Calculated properties

Task: estimate the r2SCANh result for Na2HgSiSe4 (space group I-4).
Answer: ΔE_f -0.83 eV/atom

Q: What does r2SCAN+U give for Cu2NiO3 (space group Pmmn) (remark: without scattering by spins)?
A: The lattice thermal conductivity along the a axis at room temperature from the Boltzmann transport equation with r2SCAN+U is 23.98 W/m·K, the r2SCAN+U phonon thermal conductivity in the b direction at room temperature from the Boltzmann transport equation is 19.77 W/m·K, the phonon thermal conductivity in the c direction at room temperature from the BTE with r2SCAN+U force constants is 14.59 W/m·K, the largest principal value of the r2SCAN+U BTE lattice thermal conductivity tensor at room temperature is 23.98 W/m·K and the orientation-averaged κ_ph at room temperature with all elements monoisotopic (Boltzmann transport, r2SCAN with a Hubbard U correction) is 19.79 W/m·K.

Q: What does DFT (r2SCAN) give for CsCl-type LaCd?
A: The maximum local moment m_max is 0.20 μ_B, the saturation magnetization is 0.09 T, the abs((N_↑ − N_↓)/(N_↑ + N_↓)) at E_F is 33 % and the energy of the lowest non-ferromagnetic order relative to the ferromagnetic state is 14 meV per magnetic atom.

Q: What does Boltzmann transport with scattering in proportion to the density of states (r2SCAN's bands fitted to HSE06's, with spin-orbit coupling) give for tetradymite Bi2Te2S (temperature: 600, bands: hse06, doping: 20)?
A: The thermoelectric power for 10²⁰ electrons/cm³ at 600 K assuming a relaxation time inversely proportional to the density of states is -14 uV/K and the thermopower at p = 10²⁰ cm⁻³ and T = 600 K with a scattering rate proportional to the density of states is 48 uV/K.

Q: What does PBEsol, with the gap widened to HSE06's give for Ca2CdP2 (space group Cmc2_1)?
A: The electronic dielectric constant with a scissor shift to the HSE06 band gap is 8.2 and the static permittivity ε_s (HSE06-corrected band gap) is 17.4.

Task: estimate the DFT (r2SCAN) result for a (211)-oriented Mg3Nb2O8 surface (space group I4_1/a).
Answer: surface energy 1.18 J m⁻²

Q: What does hybrid DFT (HSE06) give for AgHg2GaTe4 (space group I-42m)?
A: The calculated E_g (direct) is 0.55 eV, the calculated band-gap energy (incl. SOC) is 0.27 eV, the volumetric mass density is 6.84 g/cm3 and the E_hull (compound itself excluded from the hull) is 3 meV atom⁻¹.

Task: estimate the r2SCAN+rVV10 result for Y5Se4S (space group I4/mmm).
Answer: volumetric mass density 5.69 g/cm3, E_hull (compound itself excluded from the hull) 17 meV atom⁻¹, cohesive energy per atom 5.63 eV/atom and DOS at E_F 0.47 per eV per atom

Task: estimate the r2SCAN+rVV10 result for Hg4Se3S (space group P-43m).
Answer: atomic volume 28.1 Å³/atom

Q: What does hybrid DFT (HSE06) give for Mg2In2S5 (space group P-3m1)?
A: The calculated E_g (direct) is 2.13 eV and the calculated band-gap energy (incl. SOC) is 2.10 eV.

Q: What does r2SCAN, for the best-conducting or the mean polarisation give for LiCu2Ge (space group Fm-3m)?
A: The lowest plasmon resonance energy (max-conductivity or avg. polarization) is 2.12 eV.

Task: estimate the r2SCAN, at 300 K with vibrations result for chalcopyrite CuGaTe2.
Answer: vibrationally corrected r²SCAN volume at room temperature 27.61 Å³/atom

Task: estimate the HSE06 with spin-orbit coupling where it matters, at 300 K result for Ag2In2GeS6 (space group Cc).
Answer: n-type DOS effective mass m_d* at the HSE06 level 0.25 mₑ

Q: What does DFT (r2SCAN) give for Lu3Au3Sb4 (space group I-43d)?
A: The shear modulus is 41 GPa and the elastic modulus is 108 GPa.

Task: estimate the r2SCAN+U result for LaMo2O6 (space group P21).
Answer: lowest optical phonon frequency at Γ 69 1/cm

Q: What does hybrid DFT (HSE06) give for In3AsSe6 (space group P-1)?
A: The smallest vertical energy difference, up to 5 eV, between the electron band and the next band near the conduction band edge in HSE06 is 0.03 eV.